Computed values

| compound | symmetry | functional | density [g/cm³] | energy above competing phases [meV/atom] | cohesive energy [eV/atom] | states at Fermi level [per eV per atom] |
|---|---|---|---|---|---|---|
| MnAu$_{6}$Zn | I4mm | r²SCAN | 16.06 | 19 | 3.33 | 0.25 |